Computed values

Within r2SCAN, CsNbN2 (Fd-3m) is found to have an E_onset (α = 10 μm⁻¹) of 2.283 eV, a R at 589 nm of 28.76 %, an index of refraction n for 589 nm light of 3.301, an index of refraction n for 193 nm light of 1.924 and an Im(ñ) at 193 nm of 1.050. Within r2SCAN0, Ag2MgSiO4 (#82) is found to have an E_onset (α = 10 μm⁻¹) of 6.067 eV, a R at 589 nm of 7.692 %, an index of refraction n for 589 nm light of 1.768, an Im(ñ) at 589 nm of 0.000, an index of refraction n for 193 nm light of 2.011 and an Im(ñ) at 193 nm of 0.178. ordered Cs0.25Li0.75TaSe3 (#204) was studied in HSE06, where its E_onset (α = 10 μm⁻¹) equals 0.256 eV, its R at 589 nm equals 50.24 %, its index of refraction n for 589 nm light equals 3.481, its Im(ñ) at 589 nm equals 2.811, its index of refraction n for 193 nm light equals 1.962 and its Im(ñ) at 193 nm equals 0.962. Within r2SCAN, Ba2Ca4TiO8 (I4/mmm) is found to have an E_onset (α = 10 μm⁻¹) of 3.904 eV, a R at 589 nm of 11.81 %, an index of refraction n for 589 nm light of 2.047, an Im(ñ) at 589 nm of 0.000, an index of refraction n for 193 nm light of 2.116 and an Im(ñ) at 193 nm of 0.578. ordered Hf0.25Zr0.75O2 (#121) (+0.75% biaxial strain parallel to (100)) was studied in r2SCAN, where its E_onset (α = 10 μm⁻¹) equals 5.037 eV, its R at 589 nm equals 15.17 %, its index of refraction n for 589 nm light equals 2.276, its Im(ñ) at 589 nm equals 0.000, its index of refraction n for 193 nm light equals 2.975 and its Im(ñ) at 193 nm equals 1.006. cubic KNbO3 (under uniaxial strain of +0.5% in the [001] direction) was studied in PBEsol, where its E_onset (α = 10 μm⁻¹) equals 2.398 eV, its R at 589 nm equals 24.32 %, its index of refraction n for 589 nm light equals 2.945, its Im(ñ) at 589 nm equals 0.029 and its index of refraction n for 193 nm light equals 1.777. As measured, unstrained KNbO3 (amorphous) has a refractive index of 2.119 (barrier layer amorphised by He ion implantation, waveguide mode profiling). Mg2CuGaSe4 (#82) (at 2 GPa) was studied in HSE06, where its E_onset (α = 10 μm⁻¹) equals 3.457 eV, its R at 589 nm equals 17.89 %, its index of refraction n for 589 nm light equals 2.466, its Im(ñ) at 589 nm equals 0.000, its index of refraction n for 193 nm light equals 2.619 and its Im(ñ) at 193 nm equals 1.218. Within HLE17, alpha-quartz SiO2 (P3221) is found to have an E_onset (α = 10 μm⁻¹) of 8.914 eV, a R at 589 nm of 3.642 %, an index of refraction n for 589 nm light of 1.472, an Im(ñ) at 589 nm of 0.000, an index of refraction n for 193 nm light of 1.574 and an Im(ñ) at 193 nm of 0.000. In the lab, it shows a refractive index of 1.544 (quartz, at 589 nm, birefringent). InBiSb2S3Te3 (#8) (Cm-type order, 100% pairs of dissimilar atoms) was studied in r2SCAN+D3(BJ), where its E_onset (α = 10 μm⁻¹) equals 1.206 eV, its R at 589 nm equals 51.99 %, its Im(ñ) at 589 nm equals 2.435, its index of refraction n for 193 nm light equals 1.326 and its Im(ñ) at 193 nm equals 1.628. KBrI6 (R-3m) was studied in DD-RSH-CAM, where its E_onset (α = 10 μm⁻¹) equals 2.750 eV, its R at 589 nm equals 21.22 %, its index of refraction n for 589 nm light equals 2.708, its index of refraction n for 193 nm light equals 1.647 and its Im(ñ) at 193 nm equals 0.135. CsKSF6 (P312) (on the lattice of CsKSeF6) was studied in DD-RSH-CAM, where its E_onset (α = 10 μm⁻¹) equals 8.392 eV, its R at 589 nm equals 2.916 %, its index of refraction n for 589 nm light equals 1.412, its Im(ñ) at 589 nm equals 0.000, its index of refraction n for 193 nm light equals 1.539 and its Im(ñ) at 193 nm equals 0.000. Within QSGW, Al2SeSCl2 (#6) (under uniaxial strain of +2.4% in the [010] direction) is found to have an E_onset (α = 10 μm⁻¹) of 6.893 eV, a R at 589 nm of 9.184 %, an index of refraction n for 589 nm light of 1.870, an Im(ñ) at 589 nm of 0.000, an index of refraction n for 193 nm light of 2.350 and an Im(ñ) at 193 nm of 0.017. Within TASK, HRhS2 (Pmn21) is found to have an E_onset (α = 10 μm⁻¹) of 1.125 eV, a R at 589 nm of 30.10 %, an index of refraction n for 589 nm light of 2.606, an Im(ñ) at 589 nm of 1.382, an index of refraction n for 193 nm light of 1.577 and an Im(ñ) at 193 nm of 1.132. Within r2SCAN0, KSbN2 (#227) is found to have an E_onset (α = 10 μm⁻¹) of 3.798 eV, a R at 589 nm of 11.25 %, an index of refraction n for 589 nm light of 2.010, an Im(ñ) at 589 nm of 0.000, an index of refraction n for 193 nm light of 1.914 and an Im(ñ) at 193 nm of 0.403. SrZrTeO6 (P312) (at 3 GPa) was studied in PBEsol, where its E_onset (α = 10 μm⁻¹) equals 3.950 eV, its R at 589 nm equals 12.33 %, its index of refraction n for 589 nm light equals 2.082, its Im(ñ) at 589 nm equals 0.000, its index of refraction n for 193 nm light equals 2.205 and its Im(ñ) at 193 nm equals 0.645. Within HSE06, ordered Sn0.25Ge0.75Se0.75Te0.25 (#38) (-1% biaxial strain parallel to (100)) is found to have an E_onset (α = 10 μm⁻¹) of 1.153 eV, a R at 589 nm of 61.88 %, an index of refraction n for 589 nm light of 5.470, an Im(ñ) at 589 nm of 3.942, an index of refraction n for 193 nm light of 1.219 and an Im(ñ) at 193 nm of 1.826.